Computed values

Q: What does optB88-vdW//rev-vdW-DF2 give for HCOOH* → COOH* + H* on Mo(321) precovered with 9.0 CO/nm² (slab cell with a surface area of 1.11 nm²) (remark: the same calculation in rev-vdW-DF2 missed its lab check on clean surfaces' barriers; the surface itself rearranges; the layer has a lower arrangement that the search missed; the layer rearranges into a higher form than its reference, and a lower one may exist; the search may have missed a lower arrangement of the layer)?
A: The activation barrier from the adsorbed reactant is 0.53 eV.

Task: estimate the HSE06-D3(BJ)//r2SCAN+rVV10 result for the etch step (*O)3Si(CH3) + HF(g) + HF(g) → (*O)2SiF(CH3) + *OH + HF(g) (HF breaking the Si-O back bond, with a second HF as the proton's relay) on Si-CH<sub>3</sub>-terminated α-cristobalite SiO<sub>2</sub>(101) at 4.9 groups nm⁻² (A<sub>cell</sub> = 1.63 nm²) (remark: not checked against measurements; a better way to the gas may need less).
Answer: desorption energy of the gaseous product 0.16 eV

Q: What does HSE06 (relaxed in HSE06) + transition-state theory with r2SCAN prefactors give for H interstitial in amorphous In-Zn-O (In:Zn = 5:1) (174-atom model no. 5) (remark: a learned potential made the glass; the activation energy is too high, to judge by measurements)?
A: The log10 of the diffusivity's Arrhenius prefactor in cm²/s (charge +1, 100 to 400 °C) is -0.5.

Task: estimate the RPBE on r2SCAN geometries result for the recoil ejection of SF2 from the surface of monolayer MoS<sub>2</sub> with 1.4 F per nm² added (SF<sub>2</sub> recoiling as a unit along the outward normal, bound to the surface by 3 S–Mo bonds, its S initially 1.35 Å below the uppermost atom, 1.40 nm² supercell at 0 K) (remark: not checked against measurements).
Answer: frozen-atom removal energy (to take neutral SF2 far away with every atom frozen) 1.71 eV

Task: estimate the r2SCAN with half a core hole result for an O atom (of a hydroxyl; neighbours Ga at 1.83 Å (which has 4 O), In at 2.16 Å (6 O), In at 2.26 Å (7 O); H at 1.110 Å; 1.11 Å from the defect) at interstitial H (charge +1; as a hydroxyl; nearest metals Ga at 2.4 Å, Ga at 2.5 Å, In at 2.6 Å, In at 2.6 Å and In at 2.7 Å) in amorphous In-Ga oxide (In:Ga = 1:1) (remark: such values missed their lab check; a learned potential made the glass).
Answer: shift of the onset of the O K-edge absorption (relative to the same atom without the defect) 0.74 eV and shift of the centroid of the O K-edge absorption (relative to the same atom without the defect) 1.37 eV

Q: What does HSE06 on r2SCAN geometries give for an O atom (bonded to 1 In and 2 Ga; 3.24 Å from the defect) at an O vacancy holding one H (charge -1; as H on metal; the missing O was bonded to 2 In and 2 Ga; nearest metals In at 1.9 Å, Ga at 2.1 Å, In at 2.2 Å, Ga at 2.3 Å and Ga at 3.4 Å) in a-InGaO (In:Ga = 2:1) (remark: such values missed their lab check; a learned potential made the glass; it may ionize in a larger cell; metals trap two of the electrons, and in HSE06 such forms are almost never as stable as charge +1; includes a lasting rearrangement of the glass)?
A: The quadrupole coupling C_Q of ¹⁷O is 4.99 MHz.

Task: estimate the PBEsol on rescaled r2SCAN geometries result for an added oxygen atom in amorphous Ru<sub>70</sub>Ta<sub>30</sub> (single cell, highest saddle of the easiest percolating path, neighbours Ta 1.96, Ta 1.97, Ru 2.12 Å, no ZPE) (remark: not checked against measurements; the glass itself settled at a site, which makes this unsure; a most stable site has a host atom moved to another place, and a lower one may have been missed; for H in metallic glasses such barriers are mostly above the measured ones; a learned potential made the glass).
Answer: activation energy of diffusion 1.76 eV

Task: estimate the harmonic transition-state theory on optB88-vdW//rev-vdW-DF2 result for *H<sub>2</sub>O + *F → *HF + *OH on Rh(100) (remark: the same calculation in rev-vdW-DF2 missed its lab check on barriers; no saddle was found on the path).
Answer: log10 of the backward rate constant in s⁻¹ (300 °C, per site at unit coverages) 13.1

Q: What does rev-vdW-DF2 give for the reaction ScCp2Cl* → Sc(cyclo[CCHCHCHCH])CpCl* + H* on Al/Sc-terminated Al3Sc(111) precovered with 6.9 CH3 per nm² (slab cell with a surface area of 2.03 nm²) (remark: the barrier may be far too high, as the path may not begin at the reactant's lowest pose; the surface itself rearranges; the layer rearranges into a higher form than its reference, and a lower one may exist)?
A: The C-H distance in the transition state (breaking bond) is 1.55 Å, the magnitude of the transition state's imaginary frequency (rigid slab) is 806 cm-1, the net Bader charge on the adsorbate in the transition state is -1.11 e and the zero-point correction to the forward barrier is -0.20 eV.

Task: estimate the PBEsol on HSE06 geometries result for N on O's site next to Si on Al's site in θ-Al2O3 (C2/m) (charge +1, spin 1/2, on the Al site with 4 O at a mean 1.77 Å and the O site with 3 Al at a mean 1.79 Å, about C1 symmetry, nucleus: Si with 3 O at 1.64 to 1.67 Å and 1 N at 1.72 Å, part of the defect, 1.72 Å from the atom with the most spin).
Answer: net spin on the atom (in its Voronoi cell) 0.008 electrons

Task: estimate the r2SCAN with half a core hole result for an O atom (neighbours Zn at 1.85 Å (which has 3 O), Ga at 1.85 Å (4 O), Zn at 2.00 Å (4 O), Zn at 2.40 Å (4 O); 3.93 Å from the defect) at an O vacancy (charge +2; the missing O was bonded to 1 In and 3 Zn; nearest metals Zn at 2.2 Å, In at 2.3 Å, Zn at 2.3 Å, Zn at 2.9 Å and Zn at 3.7 Å) in amorphous 5:1:6 indium-gallium-zinc oxide (remark: such values missed their lab check; a learned potential made the glass; includes a lasting rearrangement of the glass).
Answer: shift of the onset of the O K-edge absorption (relative to the same atom without the defect) 0.22 eV and shift of the centroid of the O K-edge absorption (relative to the same atom without the defect) -0.27 eV

Task: estimate the PBEsol (partly with r2SCAN force constants) + T-matrix and Boltzmann transport result for Ti on In's site in wurtzite InN (P63mc) (charge +1, no free-carrier scattering, 1e20 defects/cm³) (remark: the same calculation in r2SCAN missed its lab check on dopants that give free carriers; the defect's scattering is probably a little low; from a small supercell, whose images affect the defect strongly; the host's gap nearly or wholly closes in this functional).
Answer: lattice thermal conductivity at 300 K (perpendicular to c) 63.5 W/(m K) and lattice thermal conductivity at 300 K (along c) 67.5 W/(m K)

Q: What does HSE06-D3//r2SCAN+rVV10 give for octafluorocyclobutane adsorbed on hydroxylated rutile SnO2(110), with 4.7 terminal OH and 4.7 bridging OH per nm² (intact molecule, surface coverage 0.78 nm^-2) (remark: not checked against measurements; depends on the slab's thickness)?
A: The adsorption energy (negative if bound) is -0.33 eV.

Task: estimate the r2SCAN on HSE06 geometries result for S on O's site next to Ta on Hf's site in monoclinic HfO2 (P21/c) (charge -1, spin 1, on the O site with 3 Hf at a mean 2.08 Å, about C1 symmetry, nucleus: O with 3 Hf at 2.12 to 2.24 Å and 1 Ta at 2.24 Å, 2.24 Å from the atom with the most spin) (remark: in a test radical the isotropic part was over 25% off the all-electron value).
Answer: isotropic ¹⁷O hyperfine coupling a -2.10 MHz and axial ¹⁷O hyperfine coupling b (A∥ = a + 2b) -1.81 MHz

Task: estimate the r2SCAN molecular dynamics result for the recoil ejection of F from the surface of F/Al(111) at a coverage of 7.3 atoms/nm² (topmost F, bonded to 1 surface Al atom, initial velocity along the outward normal, 0.83 nm² supercell, T = 0 K) (remark: this method missed its lab check on differences between elements' cohesive energies).
Answer: threshold recoil energy 8.17 eV and ratio of the threshold recoil energy to the frozen-atom removal energy 1.17

Q: What does HSE06 on r2SCAN geometries give for an O atom (bonded to 1 In and 2 Ga; 3.69 Å from the defect) at interstitial H (charge -1; as a hydroxyl; nearest metals Ga at 2.5 Å, In at 2.7 Å, Ga at 2.8 Å, Ga at 3.0 Å and In at 3.1 Å) in a-InGaO (In:Ga = 1:2) (remark: such values missed their lab check; a learned potential made the glass; metals trap two of the electrons, and in HSE06 such forms are almost never as stable as charge +1)?
A: The quadrupole coupling C_Q of ¹⁷O is 5.59 MHz.

Q: What does HSE06 on r2SCAN+rVV10 geometries give for ZrO<sub>2</sub> (polar orthorhombic, No. 29) doped with Al on 3.12% of cation sites and Cl on 1.56% of anion sites (stress-free, one Zr<sub>31</sub>AlO<sub>63</sub>Cl SQS, homogeneous ferroelectric reversal along the tetragonal-mediated path)?
A: The calculated band gap (at the transition state) is 5.63 eV.

Q: What does PBEsol ΔSCF on r2SCAN+rVV10 geometries give for a Cl atom (bonded to Si of the surface) of reacted TaCl5 (split into Cl4Ta (on Si) and Cl (on Si)) on bare Si(100) p(2×2) surface with tilted dimers (adsorbed at an areal density of 0.85/nm²) (remark: not checked against measurements; other products may be lower)?
A: The core-level Cl 2p3/2 binding-energy shift (relative to Cl bonded to Ta in gaseous TaCl5, a mean over 5 such atoms) is -2.06 eV.

Task: estimate the DD-PBE0 on HSE06 geometries result for F at an interstitial site neighboring a Cl-for-O substitution in m-ZrO<sub>2</sub> (charge -1, spin 1/2, on the O site with 3 Zr at a mean 2.09 Å, about C1 symmetry, nucleus: Zr with 7 O at 2.06 to 2.28 Å, 3.16 Å from the atom with the most spin).
Answer: net spin on the atom (in its Voronoi cell) 0.137 electrons

Task: estimate the RPBE-D3//r2SCAN+rVV10 result for EtOH adsorbed on 4H-SiC(000-1), with one H on each top C atom (intact molecule, surface coverage 1.02 nm^-2) (remark: not checked against measurements).
Answer: adsorption energy (negative if bound) -0.33 eV

Task: estimate the DFT (r2SCAN) result for Fd-3m diamond doped to a level of 5.5×10²¹/cm³ by replacing 3.12% of its C with Ga (neutral dopants on a regular lattice, r2SCAN cell of the dopant-free crystal, SOC off) (remark: not checked against measurements; its carriers are neither clearly free nor bound; the valence band edge is ill-defined).
Answer: shift on doping of the lowest level into which the valence band edge splits -1.488 eV, spectral weight of the lowest level into which the valence band edge splits 29 %, shift on doping of the second-lowest level into which the valence band edge splits 0.940 eV and spectral weight of the second-lowest level into which the valence band edge splits 64 %

Q: What does DFT (r2SCAN) give for an added oxygen atom in amorphous Ni<sub>55</sub>W<sub>45</sub> (average over simulation cells) (remark: not checked against measurements; the glass itself settled at a site, which makes this unsure; a cell of the glass isn't fully settled; the settled glass's own saddles weren't calculated, which makes the barrier unsure; a most stable site has a host atom moved to another place, and a lower one may have been missed; a learned potential made the glass)?
A: The zero-point correction to the activation energy of diffusion is -0.01 eV.

Q: What does r2SCAN ΔSCF on r2SCAN+rVV10 geometries give for a C atom (bonded to H and 2 C, and to Ru of the surface; one of 4 alike) of intact adsorbed (benzene)(1,3-cyclohexadiene)ruthenium on pristine ruthenium (0001) substrate (adsorbed at an areal density of 0.99/nm²) (remark: not checked against measurements; partly dissociated, with a bond stretched by over 18%)?
A: The core-level C 1s binding-energy shift (relative to C bonded to H, 2 C and Ru in gaseous Ru(C6H6)(chd), a mean over 6 such atoms, after adding the adsorbate-free surface's work function) is -1.36 eV, the initial-state part of the C 1s shift (relative to C bonded to H, 2 C and Ru in gaseous Ru(C6H6)(chd), a mean over 6 such atoms, after adding the adsorbate-free surface's work function) is 1.09 eV and the final-state (screening) part of the C 1s shift (relative to C bonded to H, 2 C and Ru in gaseous Ru(C6H6)(chd), a mean over 6 such atoms, after adding the adsorbate-free surface's work function) is -2.45 eV.

Task: estimate the BEEF-vdW on rev-vdW-DF2 geometries result for an ordered monolayer of the amine C18H39N (R-NH2 → RNH2*, R = octadecyl) on bare ZrN(100) (remark: not checked against measurements; a small difference, which magnifies errors).
Answer: reaction energy per added molecule (on going from 3.18 to 3.82 per nm², negative if favourable) -1.8 eV and reaction energy per added molecule (on going from 3.82 to 4.77 per nm², negative if favourable) -2.3 eV